First-principles data

crystal, space group, case, method, mean screening shift of O 1s [eV]
Mn7FeO18N, "P1, triclinic", element: O, r2SCAN, 0.62
Mn17Fe13O40, P-1, -, r2SCAN, 0.70
Al10Li9O19, "R3, rhombohedral", element: O, r2SCAN, 2.59
GaFe7Ba8Si4O28, "P1, triclinic", -, r2SCAN, 1.72